## monolayer WSe2, one impact of a neutral 25 eV Ar atom, incidence along the surface normal, lateral distance 1.12 Å to an Se at the top and 1.16 Å to a W 1.7 Å below the top, slab temperature 0 K
RPBE molecular dynamics results
remark: not checked against measurements; one trajectory, not a mean
final count N_broken of broken slab bonds: 0.00

## β-Si3N4, technetium-for-silicon substitution, total spin moment of 2 μB in the -5 charge state and 1 μB in the -6 charge state
DD-r2SCAN results
remark: an unsure charge correction
(6-/5-) level relative to the valence band maximum: 6.27 eV
(6-/5-) level's depth below the conduction band minimum: 0.68 eV

## the reaction Co(iPr-amd)2(g) + 12 H2O2(g) → Co(s) + 12 CO2(g) + 4 HCN(g) + 27 H2(g), iPr-amd: N,N'-diisopropylacetamidinate
ωB97M-V with measured sublimation enthalpies results
remark: this method missed its lab check
heat of reaction at 298 K (ΔH): -23.72 eV

## rutile SnO2, silicon-for-tin substitution, total spin moment of 1 μB in the +1 charge state and 0 μB in the 0 charge state
HISS results
remark: this method missed its lab check
(0/+) level relative to the valence band maximum: 1.18 eV
(0/+) level's depth below the conduction band minimum: 2.87 eV

## rhombohedral perovskite LaAlO3, platinum-for-lanthanum substitution, under the most favourable growth conditions for the dopant, Δμ_Pt = 0 eV and Δμ_La = -8.13 eV relative to the elemental phases
r2SCAN with HSE06 band edges results
remark: not checked against measurements
formation energy in the -3 charge state with the Fermi level at the valence band maximum: 13.07 eV
formation energy (EF = Eg/2): 3.03 eV

## ordered Hf0.5Zr0.5O2 (Pc), nitrogen interstitial, spin magnetic moments of 1 and 0 μB in charge states +2 and +1, respectively, metastable in charge state +1
r²SCAN results
offset ΔQ of the potential energy curve minima for charge states +2 and +1: 2.49 amu^½ Å
maximum atomic displacement between charge states +2 and +1: 0.25 Å

## Ti(OH)3-OTi(OH)3 + HF2⁻ + NH4⁺ in water, first intermediate of Ti-O bond cleavage (cluster model of TiO2), 3 further explicit waters, etchant at 1 mol/L, its parts already together, a path on which the metal first binds the new group; at this point: with the bond whole and a new group other than water on the metal
B3LYP-D4/C-PCM results
bond angle between the newly attached and departing groups: 102 deg

## Ta (Im-3m), rhodium diffusing by the vacancy mechanism, Ta-site substitutional–vacancy pair, vacancy also on the Ta site
RPBE on r2SCAN geometries results
remark: the same calculation in r2SCAN missed its lab check on differences between solutes
activation energy of diffusion with equilibrium vacancies: 4.26 eV
Ea for diffusion at constant cv: 1.31 eV

## non-crystalline In–Ga–Zn oxide with [In]:[Ga]:[Zn] = 5:1:6, O atom (bonded to 1 In and 3 Zn; 3.70 Å from the defect) at interstitial H (charge -1; as H on metal; nearest metals Zn at 1.7 Å, Zn at 1.8 Å, Zn at 2.9 Å, Zn at 2.9 Å and In at 3.1 Å)
r²SCAN results
remark: not checked against measurements; a learned potential made the glass; usually not the lowest form at this charge; without the cell's charged background, about 0.2 eV higher per unit of positive charge; with the core hole its sign may differ
ΔEB(O 1s, initial state) with respect to the pristine-film O average: -0.27 eV
initial-state contribution to the O 1s binding energy shift, referenced to the same atom with no defect present: -0.08 eV

## non-crystalline In–Ga–Zn oxide with [In]:[Ga]:[Zn] = 2:1:3, Zn atom (bonded to 4 O at 1.90 to 2.09 Å), pristine structure from quench run 5
r2SCAN with semicore states results
remark: such values missed their lab check; a learned potential made the glass
⁶⁷Zn NQCC (C_Q): 25.4 MHz

## the gas-phase abstraction InCl3 + GeH3 → InCl2 + GeH3Cl
PBE0-D3(BJ)//ωB97X-D3(BJ) results
remark: the same calculation in ωB97M-V missed its lab check on activation energies
enthalpic barrier at 298 K from infinitely separated reactants along the doublet reaction path: -19.1 kJ/mol

## 4H-SiC, pair made of a boron-for-silicon substitution and a gallium-for-silicon substitution, 4H polytype, charge -1, spin 1/2, on the hexagonal site of Si and the hexagonal site of Si, about C1 symmetry, nucleus: C with 4 Si at 1.88 to 1.89 Å, 2.96 Å from the atom with the most spin
HSE results
¹³C hyperfine A-tensor eigenvalue closest to zero: 1.49 MHz
intermediate-magnitude principal value of the ¹³C hyperfine tensor: 1.71 MHz
principal ¹³C hyperfine coupling constant of largest magnitude: 22.2 MHz
core polarisation term of the ¹³C isotropic HFCC: -7.69 MHz

## zinc-blende GaP (F-43m), Te on P's site next to a vacancy of Ga, charge +1, spin 3/2, about C3v symmetry, nucleus: P with 4 Ga at 2.36 Å, 3.79 Å from the atom with the most spin, mean of 6 alike
r2SCAN on HSE06 geometries results
remark: the ground state is unsure
Voronoi spin population of the atom: 0.048 electrons

## Hacac adsorbed on Al/Cu-terminated θ-CuAl2(101), Hacac: acetylacetone (enol)
detailed balance with unit sticking on rev-vdW-DF2 results
remark: this method missed its lab check on binding energies
log10 of the rate constant for desorption in s⁻¹ at 200 °C: 6.2
log10 of the rate constant for desorption in s⁻¹ at 300 °C: 8.3
log10 of the rate constant for desorption in s⁻¹ at 400 °C: 9.8

## bare InAs film surface, (110) orientation, reaction NH3 → NH2* + H* (dissociative adsorption), 1.57 nm² simulation cell
r2SCAN+rVV10 results
H-As bond length of the newly formed bond in the product: 1.54 Å
N-In bond length of the newly formed bond in the product: 2.05 Å

## bare Pt(111), ordered monolayer of the carboxylic acid C7H5F9O2 (R-COOH → RCOO* + ½ H2, R = 1H,1H,2H,2H-perfluorohexyl), 3 molecules per nm², 1 per cell
rev-vdW-DF2 results
remark: this kind of calculation missed its lab check
SAM thickness (uncoated surface's top atom to molecules' top atom, H atoms excluded): 9.1 Å